Within r2SCAN, Ca2Bi2AlBO8 in Cm, monoclinic (remark: doubtful: the cell and its end members may not have kept one structure) is found to have an enthalpy of mixing ΔH_mix from the C2/m end members CaBiBO4 and CaBiAlO4 of 20.18 meV/atom.